{"compound": "IrCuB", "space_group": "Fdd2", "system": "neutral Cu vacancy, Cu-rich", "method": "r²SCAN", "formation energy E_f [eV]": 0.72}
{"compound": "half-Heusler TbNiSb", "system": "neutral vacant nickel site, Ni-rich", "method": "r²SCAN", "formation energy E_f [eV]": 0.32}
{"compound": "Ruddlesden-Popper Sr3Mn2O7", "system": "neutral vacant oxygen site, O-rich", "method": "r²SCAN", "formation energy E_f [eV]": 2.75}
{"compound": "monoclinic PbTi3O7", "space_group": "P21/m", "system": "neutral vacant oxygen site, O-rich", "method": "r²SCAN", "formation energy E_f [eV]": 4.60}
{"compound": "Bi4Rh3IrS4", "space_group": "R3", "system": "neutral S vacancy, S-rich", "method": "r²SCAN", "formation energy E_f [eV]": 2.85}
{"compound": "orthorhombic Sc2PtSi", "space_group": "Amm2", "system": "neutral vacant scandium site, Sc-rich", "method": "r²SCAN", "formation energy E_f [eV]": 3.28}
{"compound": "monoclinic Cs2Ge2S5", "space_group": "C2/c", "system": "neutral vacant sulfur site, S-rich", "method": "r2SCAN+rVV10", "formation energy E_f [eV]": 1.16}
{"compound": "triclinic Li9V5Si2O16", "space_group": "P-1", "system": "neutral vacant oxygen site, O-rich", "method": "r2SCAN+U", "formation energy E_f [eV]": 5.73}
{"compound": "orthorhombic HoPdSn", "space_group": "Pnma", "system": "neutral vacant tin site, Sn-rich", "method": "r²SCAN", "formation energy E_f [eV]": 2.74}
{"compound": "PrAlO3", "space_group": "R-3c", "system": "neutral O vacancy, O-rich", "method": "r2SCAN+rVV10", "formation energy E_f [eV]": 6.95}
{"compound": "tetragonal Tl2HgSiTe4", "space_group": "I-42m", "system": "neutral vacant tellurium site, Te-rich", "method": "r²SCAN", "formation energy E_f [eV]": 1.62}
{"compound": "olivine-type Mn2SiS4", "space_group": "Pnma", "system": "neutral Si vacancy, Si-rich", "method": "r²SCAN", "formation energy E_f [eV]": 4.36}
{"compound": "monoclinic ordered AgInTe0.5S1.5", "space_group": "C2", "system": "neutral vacant silver site, Ag-rich", "method": "r2SCAN+rVV10", "formation energy E_f [eV]": 0.81}
{"compound": "Na2MoO4", "space_group": "Fd-3m", "system": "neutral O vacancy, O-rich", "method": "r²SCAN", "formation energy E_f [eV]": 5.30}
{"compound": "LaGaTe2", "space_group": "Cmcm", "system": "neutral Ga vacancy, Ga-rich", "method": "r²SCAN", "formation energy E_f [eV]": 1.41}
{"compound": "tetragonal AgHg2AlSe4", "space_group": "I-4", "system": "neutral vacant mercury site, Hg-rich", "method": "r2SCAN+rVV10", "formation energy E_f [eV]": 1.63}
{"compound": "orthorhombic HfVIr", "space_group": "Cmcm", "system": "neutral vacant vanadium site, V-rich", "method": "r²SCAN", "formation energy E_f [eV]": 2.49}
{"compound": "tetragonal strontium tungsten oxide", "system": "neutral vacant tungsten site, W-rich", "method": "r²SCAN", "formation energy E_f [eV]": 13.47}
{"compound": "Hf4NbN5", "space_group": "I4/m", "system": "neutral N vacancy, N-rich", "method": "r²SCAN", "formation energy E_f [eV]": 2.76}
{"compound": "orthorhombic CdAlBO4", "space_group": "Pnma", "system": "neutral vacant boron site, B-rich", "method": "r2SCAN+rVV10", "formation energy E_f [eV]": 9.69}
{"compound": "monoclinic FeB2O4", "space_group": "C2/c", "system": "neutral vacant oxygen site, O-rich", "method": "r²SCAN", "formation energy E_f [eV]": 5.93}
{"compound": "tetragonal BiSc4Te3", "space_group": "I4/mmm", "system": "neutral vacant tellurium site, Te-rich", "method": "r2SCAN+rVV10", "formation energy E_f [eV]": 2.97}
{"compound": "hexagonal Pt2GaSi2", "space_group": "P63/mmc", "system": "neutral vacant gallium site, Ga-rich", "method": "r²SCAN", "formation energy E_f [eV]": 2.02}
{"compound": "tetragonal Tm3RuZn2", "space_group": "P4/mmm", "system": "neutral vacant thulium site, Tm-rich", "method": "r²SCAN", "formation energy E_f [eV]": 2.37}